## diamond cubic silicon, C at a substitutional site paired with Te at a substitutional site, q = +1, S = 1/2, approximately C_3v symmetry
DD-PBE0 on HSE06 geometries results
remark: sensitive to the k-mesh
net spin magnetization summed over all C sites: 0.51 electrons
net spin magnetization summed over all Si sites: 0.44 electrons
net spin magnetization summed over all Te sites: 0.05 electrons

## reaction Rh(CH2CHCHCH2)(Cp)* + H* → Rh(CH2CHCHCH2)* + CpH* on Rh(111) precovered with 12.7 H per nm², slab cell with a surface area of 1.57 nm²
RPBE//rev-vdW-DF2 results
remark: the clean surface's value is doubtful; the barrier may be too low, as DFT didn't follow the whole path; the clean surface's cell may differ in width
ΔE_TS relative to the clean surface (gas-phase reference for both): 0.31 eV

## wurtzite AlN [P63mc], Pt on Al's site, charge 0, spin 3/2, about C3v symmetry, nucleus: Al with 4 N at 1.87 to 1.89 Å, 3.1 Å from the atom with the most spin, mean of 3 alike
PBEsol on HSE06 geometries results
²⁷Al quadrupolar coupling constant: 2.65 MHz
net spin within the atom's Voronoi cell: 0.011 electrons

## zircon (ZrSiO4), Zn on the Si site
r²SCAN results
remark: the spin is unsure; this charge state isn't settled
local magnetic moment on the Zn atom in charge state 0, within its PAW sphere: 0.26 Bohr magnetons

## rock salt-type Al0.75Sc0.25N:Mg,Si (2.08% Mg, 2.08% Si, relative to all cations), 0 GPa, Al34Sc12SiMgN48 quasirandom supercell, single configuration
r2SCAN+rVV10 results
cell volume normalised by the number of cation sites: 18.14 Å³

## wz-AlN:Ca,Zr with 16.7% Ca and 16.7% Zr as percentages of all cation sites, Al32Ca8Zr8N48 SQS (one configuration), (0001) film strained biaxially by 0%, homogeneous +P to -P or reverse switching through the layered hexagonal structure
GGA-PBEsol results
remark: the same calculation in r2SCAN+rVV10 missed its lab check; real films switch at far lower fields
intrinsic coercive field from the maximum slope of the switching path, forward: 24.2 MV/cm
intrinsic coercive field from the maximum slope of the switching path, backward: 24.4 MV/cm

## tmeda adsorbed on Al-terminated NiAl(100), tmeda: tetramethylethylenediamine
detailed balance with unit sticking on rev-vdW-DF2 results
remark: this method missed its lab check on binding energies
log10 of the thermal desorption rate constant k_des in s⁻¹ at 200 °C: 1.8
log10 of the thermal desorption rate constant k_des in s⁻¹ at 300 °C: 4.9
log10 of the thermal desorption rate constant k_des in s⁻¹ at 400 °C: 7.0

## intermediate complex in the ligand exchange YCl3 + AlI3 → YCl2I + AlClI2 in the gas phase, in the singlet state, with the new bonds and those yet to be cleaved
ωB97X-D3(BJ) results
S_rel (298 K, 1 bar, separated reactants as zero): -174.3 J/(mol K)
Y–I distance for the extra bond between the two reactants: 3.01 Å
Mayer bond order of the additional Y–I bond between the two reactants: 0.53
Hirshfeld partial charge summed over the first reactant's atoms: -0.18 e

## β-Si3N4(10-10) surface with 4.5 NH2 groups and 4.5 NH groups per nm², etch step (*N)2SiF2 + HCl(g) → (*N)SiClF2 + *NH (HCl breaking the Si-N back bond; once the site has reacted with 1 HF), A_cell = 1.32 nm²
r2SCAN+rVV10 results
remark: the saddle covers only a later part of the step
difference in outward supercell dipole between the transition state and the starting surface (TS minus surface): -0.22 e Å

## 6-atom Mg nucleus on an Ag(111) substrate, most stable configuration found, no reaction with the surface
RPBE results
remark: the same calculation in r2SCAN+rVV10 missed its lab check
energy released per atom when isolated adatoms aggregate into the cluster (positive if exothermic): 0.25 eV
detachment energy of one atom to an isolated adatom: 0.40 eV
formation energy per atom relative to the bulk metal: 0.19 eV
mean adsorption energy per atom relative to free atoms (positive = exothermic): 1.15 eV
binding energy relative to separate adsorbed clusters of 4 and 2 atoms (positive if bound): 0.66 eV
binding energy relative to separate adsorbed clusters of 3 and 3 atoms (positive if bound): 0.51 eV

## amorphous phase of In-Ga-Zn-O with 10:1:1 cation stoichiometry, O atom (bonded to 4 In; 3.15 Å from the defect) at an O vacancy (charge 0; the missing O was bonded to 2 In and 1 Ga; nearest metals In at 1.7 Å, Ga at 1.8 Å, In at 2.6 Å, Zn at 3.7 Å and Ga at 3.8 Å)
LAK on r2SCAN geometries results
remark: such values missed their lab check; a learned potential made the glass
oxygen-17 quadrupolar coupling C_Q: -3.19 MHz

## Rh at the Σ5 (310)[001] symmetric tilt grain boundary in fcc Cu, one solute atom per 0.81 nm²
r²SCAN results
remark: not checked against measurements
E_seg^FS (substitutional site in bulk Cu → most stable site on either fracture surface, negative = bound): 0.03 eV